First-principles data

formula & symmetry & functional & remark & result \\
\hline
NbRhPdCu & I-4m2 & r²SCAN & - & worst-axis resistivity scaling figure of merit ρ0 × λ 13.9 ×10⁻¹⁶ Ω m² \\
BaAg₂SeS & I4cm, #108 & HSE06 & - & theoretical band-gap energy 1.69 eV \\
FeSb₃(PO₄)₆ & R3, #146 & r²SCAN+U & - & theoretical band-gap energy 3.49 eV \\
tungsten(VI) dioxydibromide & Cc, #9 & r²SCAN+rVV10 shifted to the HSE06 gap & - & theoretical excess of the optical onset over the energy gap 0.32 eV; direct absorption edge (α = 10 μm⁻¹) 2.44 eV; direct optical absorption coefficient α at λ = 589 nm 0.083 per μm; photovoltaic efficiency limit of a 0.5 μm film from direct optical transitions 14.6 % \\
Ga₂SiF₆ & Fm3̄m, #225 & r²SCAN & - & volume 14.7 Å³ per atom \\
Nd₃N₂SeBr & Pnma, #62 & r²SCAN+rVV10 & - & electron band mass 1.10 mₑ \\
ScAuZnGa & F4̄3m, #216 & r²SCAN & - & Sc 3d orbital occupancy per atom 2.1; Sc 3d-band center vs. EF (occupied states) -2.64 eV; Au 5d orbital occupancy per atom 9.6; Au 5d-band center vs. EF (occupied states) -5.42 eV; Zn 3d orbital occupancy per atom 10; Zn 3d-band center vs. EF (occupied states) -7.87 eV \\
Ni3Pt & P4/mmm & r²SCAN & - & small-sphere absorption in water over the 400–700 nm range 14 μm²/μm³; small-sphere absorption in water over the 700–1350 nm range 3.0 μm²/μm³ \\
Ag₂MnP₂S₆ & C2/c, #15 & r²SCAN+rVV10 & - & theoretical band-gap energy 2.25 eV \\
LaNi₆Al₆ & Immm, #71 & r²SCAN & - & interband contribution to ε2 at 3 eV 13; interband contribution to ε2 at 5 eV 10 \\
Ca₄Cu₂Al₃ & C2/m, #12 & r²SCAN & - & K0 36 GPa \\
MgScGaCl₆ & P3̄1c, #163 & r²SCAN+rVV10 & - & Sc 3d orbital occupancy per atom 1.5; Ga 4s orbital occupancy per atom 2.0; band center ε_4s − E_VBM of occupied Ga states -2.48 eV; Ga 4p orbital occupancy per atom 0.8; Cl 3p orbital occupancy per atom 5.5; band center ε_3p − E_VBM of occupied Cl states -2.81 eV \\
Sm₃Si₂O₈Cl & Pnma, #62 & HSE06 & 4f levels left out & theoretical minimum direct energy gap 6.22 eV \\
Sc₄BiAsTe₂ & P2/m, #10 & r²SCAN & - & worst-axis resistivity scaling figure of merit ρ0 × λ 28.9 ×10⁻¹⁶ Ω m² \\
TaPd₇Pt₄ & P1̄, #2 & r²SCAN & - & nearest-neighbour Ta–Pt distance 2.71 Å; dNN(Pt–Pt) 2.73 Å; nearest-neighbour Pd–Pt distance 2.74 Å; dNN(Pd–Pd) 2.75 Å \\
Ba₄Bi₃O₁₁ & Amm2, #38 & r²SCAN & - & nearest-neighbour Bi–O distance 1.99 Å; nearest-neighbour Ba–O distance 2.54 Å \\
Sr₅Ga₂Sn & I4/mcm, #140 & r²SCAN & - & worst-axis resistivity scaling figure of merit ρ0 × λ 124 ×10⁻¹⁶ Ω m²; spin polarization P of the electric current 11 % \\
C₂H₁₆N₄O₁₈P₂U₂ & P1̄, #2 & r²SCAN+rVV10 & - & energy spacing of the two uppermost valence bands 0.01 eV \\
CaB₂S₄ & Pbcn, #60 & r²SCAN & - & energy above the hull (EAH) 55 meV per atom; E_coh per atom 4.76 eV atom⁻¹; theoretical density 2.20 g cm⁻³ \\
Tl2SeOF4 & Cmcm & HSE06 & - & theoretical minimum direct energy gap 4.47 eV; bandgap calculated with spin–orbit coupling (SOC) 4.29 eV; theoretical min. direct gap (incl. SOC) 4.29 eV \\
Zr₂SiP₃ & P4̄m2, #115 & r²SCAN & - & theoretical density 4.97 g cm⁻³ \\
Pd8BiSb2 & P-1 & r²SCAN & - & shear modulus 31.9 GPa; elastic modulus (E) 89.0 GPa; Poisson's ratio (μ) 0.40; theoretical density 11.3 g cm⁻³; bulk modulus B 141 GPa; universal anisotropy 0.58 \\
La₃Rh₂Ga₉ & Immm, #71 & r²SCAN & - & mean imaginary part of the interband dielectric function from 800 to 2500 nm 33 \\
Hf2TiIn & P4/mmm & r²SCAN & - & wavelength of the dip in R(λ) 510 nm; R at the reflectance dip 45 % \\